Simulation summary

According to r2SCAN+U, La3MoO6 (space group R-3, No. 148) has a calculated density of 6.12 g/cm³ and an energy relative to competing phases of 45 meV atom⁻¹.

According to r2SCAN meta-GGA, a (201) slab of CoTeO3 (cobalt tellurite) (space group Pbca, No. 61) has an E_surf of 0.5 J m⁻².

According to r2SCAN meta-GGA, Ba2SrTeO6 (01-12) (space group R-3, No. 148) has an E_surf of 1.0 J m⁻².

At the spin-polarised G0W0 from HSE06 level, Mn5O8 (space group C2/m, No. 12) shows an energy of the lowest unoccupied d state relative to the CBM (G0W0 on HSE06) of 0.00 eV.

At the r2SCAN meta-GGA level, Ag2SiS3 (space group P21/c, No. 14) shows a net magnetization of 0.0 Bohr magnetons per atom.

According to r2SCAN meta-GGA, CaPbF6 (space group Fm-3m) has a B0 of 57 GPa.

At the r2SCAN meta-GGA level, CsLiCd3O4 (space group Cm, No. 8) shows a net magnetization of 0.0 Bohr magnetons per atom.

According to DFT (PBEsol), Sm3Co2Ge3 (space group Cmcm, No. 63) has a formation energy of -0.7 eV/atom.